Co3Pd2 (P-6m2) was studied in EAM (force field), where its incompressibility equals 182 GPa.

Within DFT (PBEsol), a Cu substitutional on Rh (Cu_{Rh}) (4-fold site) in Yb4Rh7Ge6 (ytterbium rhodium germanide) (Im-3m, no. 229) (sublattice concentration 1/14) (remark: doubtful) is found to have a lattice parameter a of 8.250 Å and an average of the 4 shortest interatomic distances from the doping site of 2.553 Å.

The (110) surface plane of Mg-Ta-Pd compound Mg3TaPd4 (P4/mmm, no. 123) (film thickness 10.3 Å) was studied in r2SCAN meta-GGA, where its surface energy per unit area equals 1.47 J/m2.

the Ru-Fe-Al compound RuFe2Al3 (P4/mmm, no. 123) was studied in DFT (PBEsol), where its softest optical mode frequency at q = 0 (negative if unstable) equals 148.1 cm⁻¹.